layered perovskite La₂Ti₂O₇ [P2₁, #4] by r²SCAN -> formation energy per atom -3.6 eV per atom
Ga₃Zr₈Si₅Te₈ [P4̄m2, #115] by r²SCAN -> formation energy per atom -0.7 eV per atom
Ba₄Bi₃ReO₁₂ [R3c, #161] by r²SCAN -> formation energy per atom -2.1 eV per atom
Zr₂N₂Te [P6₃/mmc, #194] by r²SCAN -> formation energy per atom -1.7 eV per atom
SrNd2Ga2O7 [P1] by r²SCAN -> formation energy per atom -2.9 eV per atom
YAg₈Al₄ [I4/mmm, #139] by r²SCAN -> formation energy per atom -0.2 eV per atom
orthorhombic ZnGeN₂ [Pna2₁, #33] by r²SCAN -> formation energy per atom -0.3 eV per atom
GaHfV₂N₂ [P6₃/mmc, #194] by r²SCAN -> formation energy per atom -1.2 eV per atom
VMoO₅ [Pnma, #62] by r²SCAN -> formation energy per atom -2.3 eV per atom
CsPd₆Ir₃Te₁₈ [P3̄1m, #162] by r²SCAN+rVV10 -> formation energy per atom -0.4 eV per atom
LiMgTiSbO₆ [R3, #146] by r²SCAN -> formation energy per atom -2.5 eV per atom
SrSi4O9 [C2] by HSE06 -> formation energy per atom -3.0 eV per atom
Cu2HgZn5Al2Te10 [C2] by r²SCAN+rVV10 -> formation energy per atom -0.4 eV per atom
RbNb4O10 [P21/c] by r²SCAN -> formation energy per atom -2.8 eV per atom
ordered Rb₀.₅KNa₀.₅Mg₃SnO₆ [C2/m, #12] by r²SCAN+rVV10 -> formation energy per atom -2.4 eV per atom
Cd₂SiO₄ [R3̄, #148] by HSE06 -> formation energy per atom -1.9 eV per atom
Pb₂V₂O₇ [C2/m, #12] by r²SCAN -> formation energy per atom -2.2 eV per atom; vs experiment: Pb2V2O7 (P21/c): formation enthalpy = -2133 kJ/mol (298 K)
La₂Zr₂O₅SeS [Cmcm, #63] by r²SCAN -> formation energy per atom -3.4 eV per atom
Rb₂TlPt₃Ir₃B₇N₇Te₁₂ [P3, #143] by r²SCAN+rVV10 -> formation energy per atom -0.8 eV per atom
Li₂Pt₈Cu₅ [P2/m, #10] by r²SCAN -> formation energy per atom -0.3 eV per atom
In₂Cr₂Ti₇N₈ [P3̄m1, #164] by r²SCAN -> formation energy per atom -1.5 eV per atom
Cs₂BeAlTiO₄(AsO₄) [Pc, #7] by HSE06 -> formation energy per atom -2.4 eV per atom
Mo₃Ni₂₀B₆ [Fm3̄m, #225] by r²SCAN -> formation energy per atom -0.2 eV per atom
K₂Mg₄TiF₁₄ [C2/m, #12] by r²SCAN -> formation energy per atom -3.7 eV per atom